| Crystal | Symmetry | Case | Functional | Remark | Result |
|---|---|---|---|---|---|
| arsenic telluride | - | atomically thin sheet, +1.6% biaxial strain in its plane | CHGNet 0.3.0 (machine-learned potential) | - | E(ε) − E(0) 0.523 meV/atom; avg. in-plane σ$_{2D}$ (tension > 0) 0.113 N/m |
| rubidium tungstate | C2/m | +2.25% biaxial strain in the (001) plane, other dimensions held | PBEsol | - | E(ε) − E(0) 3.203 meV/atom; mean in-plane stress σ$_∥$ (positive = tensile) 1.262 GPa |
| β-bismuth monoiodide | C2/m | +3% uniaxial strain along [100] | PET-OMat-S+D3(BJ) (machine-learned potential) | - | E(ε) − E(0) 1.377 meV/atom; σ (uniaxial, tension positive) 0.370 GPa |
| B2 AuZn | Pm-3m | -1% biaxial strain in the (001) plane | PBE | doubtful | E(ε) − E(0) -1.458 meV/atom |
| YRh$_2$ | Fd$\bar{3}$m | -0.75% biaxial strain in the (001) plane | CHGNet 0.3.0 (machine-learned potential) | - | E(ε) − E(0) 0.946 meV/atom; mean in-plane stress σ$_∥$ (positive = tensile) -1.120 GPa |
| wurtzite CdSe | P63mc | +0.8% biaxial strain in the (0001) plane | bond-order (force field) | - | E(ε) − E(0) 0.926 meV/atom; mean in-plane stress σ$_∥$ (positive = tensile) 0.694 GPa |
| SrAl2TiO6 | Imm2 | -3% biaxial strain in the (010) plane, other dimensions held | PBE | doubtful | E(ε) − E(0) 26.97 meV/atom |
| CuBiTeSe | Pmc2$_1$ | +3% biaxial strain in the (100) plane | PBE | - | E(ε) − E(0) 6.436 meV/atom; mean in-plane stress σ$_∥$ (positive = tensile) 1.208 GPa |
| ordered W$_{0.5}$Mo$_{0.5}$S$_2$ | R3m | +1% uniaxial strain along [11-20] | SevenNet-l3i5+D3(BJ) (machine-learned potential) | - | E(ε) − E(0) 0.790 meV/atom; σ (uniaxial, tension positive) 1.524 GPa |
| ordered Sn$_{0.25}$Ge$_{0.75}$O$_2$ | P2 | -1% uniaxial strain along [001] | PBEsol | - | E(ε) − E(0) 1.022 meV/atom; σ (uniaxial, tension positive) -3.048 GPa |
| ordered In$_{0.5}$Al$_{0.5}$N | P3m1 | +1.5% biaxial strain in the (0001) plane | SevenNet-0 (machine-learned potential) | - | E(ε) − E(0) 5.897 meV/atom; mean in-plane stress σ$_∥$ (positive = tensile) 4.607 GPa |
| ordered In$_{0.75}$Ga$_{0.25}$P | P$\bar{4}$m2 | +1.6% biaxial strain in the (001) plane, other dimensions held | PBE+D3 | - | E(ε) − E(0) 5.067 meV/atom; mean in-plane stress σ$_∥$ (positive = tensile) 2.224 GPa |
| tungsten disulfide | P6$_3$/mmc | +3% uniaxial strain along [11-20], other dimensions held | r2SCAN | doubtful: it includes the strain energy of another functional's geometry | E(ε) − E(0) 0.636 meV/atom |
| NaInSe$_2$ | R$\bar{3}$m | +1.2% uniaxial strain along [1-100] | revPBE+D3(BJ) | - | E(ε) − E(0) 0.809 meV/atom; σ (uniaxial, tension positive) 0.922 GPa |
| ScAl$_2$N$_3$ | Cm | -1.2% uniaxial strain along [100] | SevenNet-0 (machine-learned potential) | - | E(ε) − E(0) 0.973 meV/atom; σ (uniaxial, tension positive) -2.183 GPa |
| Li2Ag3 | I4/mmm | +1.6% biaxial strain in the (001) plane | MACE-MPA-0 (machine-learned potential) | - | E(ε) − E(0) 0.836 meV/atom; mean in-plane stress σ$_∥$ (positive = tensile) 0.522 GPa |
| chalcopyrite copper indium diselenide | - | +2.4% biaxial strain in the (100) plane | PET-OMat-S (machine-learned potential) | - | E(ε) − E(0) 4.797 meV/atom; mean in-plane stress σ$_∥$ (positive = tensile) 1.265 GPa |
| ordered AlSb$_{0.5}$As$_{0.5}$ | R3m | -2.4% biaxial strain in the (0001) plane, other dimensions held | WC | doubtful: it includes the strain energy of another functional's geometry | E(ε) − E(0) -1.774 meV/atom |
| Ni$_3$Cu$_3$Sn$_2$ | Pm | +1.5% uniaxial strain along [001] | MACE-MPA-0 (machine-learned potential) | - | E(ε) − E(0) 1.108 meV/atom; σ (uniaxial, tension positive) 1.681 GPa |
| W$_2$MoN$_3$ | P3m1 | -1% biaxial strain in the (0001) plane | PET-MAD-S 1.6 (machine-learned potential) | - | E(ε) − E(0) 1.514 meV/atom; mean in-plane stress σ$_∥$ (positive = tensile) -1.963 GPa |
| Ru$_2$Si | Pnma | -1% biaxial strain in the (100) plane | PET-OMat-S (machine-learned potential) | - | E(ε) − E(0) 3.659 meV/atom; mean in-plane stress σ$_∥$ (positive = tensile) -4.268 GPa |
| AlGaO3 | R3c | +3.6% biaxial strain in the (0001) plane | LDA | - | E(ε) − E(0) 35.99 meV/atom; mean in-plane stress σ$_∥$ (positive = tensile) 17.52 GPa |
| CdZnSSe | P3m1 | +2% biaxial strain in the (0001) plane | PBE | - | E(ε) − E(0) 5.410 meV/atom; mean in-plane stress σ$_∥$ (positive = tensile) 1.878 GPa |
| Tl2TaNbO6 | P4/mmm | +3% uniaxial strain along [110] | LDA | doubtful: it includes the strain energy of another functional's geometry | E(ε) − E(0) 13.40 meV/atom |
| zinc-blende aluminum arsenide | - | -1.5% biaxial strain in the (001) plane | PBE | - | E(ε) − E(0) 3.703 meV/atom; mean in-plane stress σ$_∥$ (positive = tensile) -1.680 GPa |
| Ge$_2$Sb$_2$S$_5$ | Cm | -1% biaxial strain in the (001) plane | r2SCAN | - | E(ε) − E(0) 1.604 meV/atom; mean in-plane stress σ$_∥$ (positive = tensile) -1.007 GPa |
| TiMo$_5$ | P4/mmm | +1% uniaxial strain along [100] | PBE | - | E(ε) − E(0) 1.356 meV/atom; σ (uniaxial, tension positive) 3.045 GPa |
| ZrGeSi$_4$N$_8$ | Pm | -1.2% biaxial strain in the (001) plane | GFN1-xTB (tight binding) | - | E(ε) − E(0) 2.871 meV/atom; mean in-plane stress σ$_∥$ (positive = tensile) -3.256 GPa |
| chalcopyrite CuGaSe2 | I-42d | +1.5% biaxial strain in the (001) plane | MACE-MPA-0+D3(BJ) (machine-learned potential) | - | E(ε) − E(0) 1.942 meV/atom; mean in-plane stress σ$_∥$ (positive = tensile) 0.946 GPa |
| iron(III) tantalate | F222 | +0.8% uniaxial strain along [100] | PET-OMat-S (machine-learned potential) | - | E(ε) − E(0) 0.571 meV/atom; σ (uniaxial, tension positive) 1.937 GPa |
| CuPt-ordered In$_{0.5}$Ga$_{0.5}$Sb | - | +1% biaxial strain in the (0001) plane | PBEsol | - | E(ε) − E(0) 1.741 meV/atom; mean in-plane stress σ$_∥$ (positive = tensile) 0.887 GPa |
| MoTaAs$_3$ | C2/m | -0.5% uniaxial strain along [100] | PET-MAD-S 1.6 (machine-learned potential) | - | E(ε) − E(0) 0.171 meV/atom; σ (uniaxial, tension positive) -0.587 GPa |